{"compound": "NaSnSbTe3", "space_group": "P3m1", "method": "the Wannier-Mott model (on r2SCAN's masses and permittivity)", "remark": "by the Wannier-Mott model", "calculated exciton binding energy included in the optical gap [eV]": 0.01}